{"compound": "TiRb2TeO6", "space_group": "Fm-3m, No. 225", "method": "r2SCAN", "formation enthalpy [eV atom⁻¹]": -1.97}
{"compound": "Cu2Nb8O21", "space_group": "C2/m", "method": "r2SCAN", "formation enthalpy [eV atom⁻¹]": -2.65}
{"compound": "InRhCe", "space_group": "P-62m, No. 189", "method": "r2SCAN", "formation enthalpy [eV atom⁻¹]": -0.78}
{"compound": "Sn2MgO3", "space_group": "Pnma, No. 62", "method": "HSE06", "formation enthalpy [eV atom⁻¹]": -1.68}
{"compound": "sodium metaphosphate (NaPO3)", "space_group": "P-1, No. 2", "method": "r2SCAN0", "formation enthalpy [eV atom⁻¹]": -2.45, "experiment": "NaPO3 (phase not stated): formation enthalpy -2.503 eV/atom (298 K)"}
{"compound": "MgSc2O4", "space_group": "Fd-3m", "method": "PBE0", "formation enthalpy [eV atom⁻¹]": -3.44}
{"compound": "murdochite-type MnMg6O8", "method": "HSE06", "formation enthalpy [eV atom⁻¹]": -2.62}
{"compound": "CuDyBaTe3", "space_group": "Cmcm, No. 63", "method": "r2SCAN+rVV10", "formation enthalpy [eV atom⁻¹]": -1.47}
{"compound": "HfZr2N3", "space_group": "P-3m1", "method": "PBEsol", "formation enthalpy [eV atom⁻¹]": -1.92}
{"compound": "CdGe2I6", "space_group": "P-31m", "method": "r2SCAN+rVV10", "formation enthalpy [eV atom⁻¹]": -0.44}
{"compound": "ZnPd3Hf2", "space_group": "P-3m1, No. 164", "method": "r2SCAN", "formation enthalpy [eV atom⁻¹]": -0.65}
{"compound": "GdBiS3", "space_group": "Pnma", "method": "r2SCAN+rVV10", "formation enthalpy [eV atom⁻¹]": -1.39}
{"compound": "Sn8TiCd8Cu15Te16S16", "space_group": "P1, No. 1", "method": "r2SCAN+rVV10", "formation enthalpy [eV atom⁻¹]": -0.35}
{"compound": "CZGeS (Cu2ZnGeS4)", "space_group": "Pc, No. 7", "method": "r2SCAN+rVV10", "formation enthalpy [eV atom⁻¹]": -0.56}
{"compound": "Sn7RhBa24O40", "space_group": "I-4, No. 82", "method": "r2SCAN", "formation enthalpy [eV atom⁻¹]": -2.49}
{"compound": "TaSc5C4", "space_group": "Cm, No. 8", "method": "r2SCAN+rVV10", "formation enthalpy [eV atom⁻¹]": -0.42}